Calculated properties

Ru2WReO8 (Pnn2) by r2SCAN → calculated density 9.28 g/cm3, ΔE vs. competing phases 56 meV/atom, cohesive energy (E_coh) 5.84 eV atom⁻¹, density of states at the Fermi energy 0.09 per eV per atom
BiIr2O6 (P-31m) by HSE06 → computed minimum direct band gap 0.81 eV
tetragonal intermetallic HfCr9 (P4/mmm, no. 123) by r²SCAN+rVV10 → net magnetization 0.18 μ_B/atom
hexagonal tin germanide (SnGe2) (P6_3/mmc, no. 194) by r2SCAN → atomic volume 22.5 Å3/atom
cubic Sr3GeO4 (Pa-3, no. 205) by r2SCAN → net magnetization 0.00 μ_B/atom
monoclinic Tl2NiGeO5 (P2_1/m, no. 11) by r²SCAN+U → formation energy -1.26 eV atom⁻¹
rhombohedral AgGeF3 (R3m, no. 160) by r2SCAN → computed bandgap 3.94 eV
tetragonal scandium magnesium silicide (ScMg2Si2) (P4/mbm, no. 127) by r2SCAN → formation energy -0.35 eV atom⁻¹
monoclinic calcium titanium oxide (Ca3Ti2O6) (C2/m, no. 12) by r²SCAN+U → calculated density 3.68 g/cm3, ΔE vs. competing phases 156 meV/atom
monoclinic molybdenum tetrafluoride (P2_1/c, no. 14) by r²SCAN+U+rVV10 → K_0 33 GPa
hexagonal gadolinium scandium oxide (GdSc3O6) (P6_3/m, no. 176) by r2SCAN → net magnetization 0.00 μ_B/atom
triclinic Cs5CBr4 (P-1, no. 2) by r2SCAN → formation energy -1.57 eV atom⁻¹
hexagonal intermetallic FeCuGa(11-20) slab (P6_3/mmc, no. 194) by r2SCAN → workfunction 4.75 eV
tetragonal vanadium diantimonide (I4/mcm, no. 140) by r2SCAN → formation energy -0.09 eV atom⁻¹
trigonal BeSc2GaZrN5 (P3m1, no. 156) by r2SCAN → net magnetization 0.00 μ_B/atom
monoclinic (CH3Cl)2(Cl2) (P2_1/c, no. 14) by HSE06 → computed minimum direct band gap 4.55 eV
cubic IrSbTe (P2_13, no. 198) by r2SCAN → net magnetization 0.00 μ_B/atom
Sr4VO6 (I4/mmm) by HSE06 → atomic volume 14.7 Å3/atom
orthorhombic LiB3C3N2 (Pnma, no. 62) by a learned potential, on a structure that the potential relaxed and DFT didn't → volume after relaxation with a machine-learning interatomic potential instead of DFT 8.90 Å3/atom, MLIP formation energy (MLIP-relaxed structure, no DFT relaxation) -0.671 eV atom⁻¹, ΔE_MLIP vs. competing phases (MLIP-relaxed, not DFT-relaxed) 77 meV/atom
tetragonal technetium dioxide (P4_2/mnm, no. 136) by HSE06 → computed bandgap 0.98 eV
monoclinic CoWO3(CO3) (P2_1/c, no. 14) by r²SCAN+U+rVV10 → max. atomic moment 2.59 μB, saturation magnetization 0.00 T, energy advantage of parallel spin alignment over the best alternative arrangement -2 meV per magnetic atom
monoclinic gallium tantalum oxide (Ga2TaO5) (Pc, no. 7) by r2SCAN → computed bandgap 1.77 eV
trigonal cesium zirconium fluoride (CsZr3F13) (P-3m1, no. 164) by r²SCAN+rVV10 → K_0 49 GPa
tetragonal strontium molybdenum oxide (Sr2MoO4) (I4/mmm, no. 139) by HSE06 → calculated density 5.62 g/cm3, ΔE vs. competing phases -11 meV/atom
Mn2Ni5Ga (I4/mmm) by r2SCAN → calculated density 8.57 g/cm3, ΔE vs. competing phases 35 meV/atom, cohesive energy (E_coh) 4.33 eV atom⁻¹, density of states at the Fermi energy 0.55 per eV per atom
orthorhombic cesium potassium osmium oxide (Cs2KOsO6) (Fmm2, no. 42) by r2SCAN (remark: the magnetic order is undecided) → max. atomic moment 0.80 μB, saturation magnetization 0.06 T, energy advantage of parallel spin alignment over the best alternative arrangement 0.0 meV per magnetic atom
orthorhombic Cd6TeSe5 (Pmm2, no. 25) by r²SCAN+rVV10 → net magnetization 0.00 μ_B/atom
rhombohedral zirconium silver boride (Zr2AgB3) (R-3m, no. 166) by r2SCAN → computed bandgap 0.00 eV
orthorhombic silver palladium niobium oxide (AgPdNbO4) (Pmna, no. 53) by r2SCAN → formation energy -1.59 eV atom⁻¹
monoclinic ScSb3Te6 (C2/m, no. 12) by r²SCAN+rVV10 → formation energy -0.46 eV atom⁻¹
tetragonal intermetallic Fe4Al9 (I4/mmm, no. 139) by r2SCAN → formation energy -0.20 eV atom⁻¹
rhombohedral sodium calcium tungsten nitride (Na3CaW4N8) (R3m, no. 160) by r2SCAN → W d-projected density of states at the Fermi level 0.93 per eV per W atom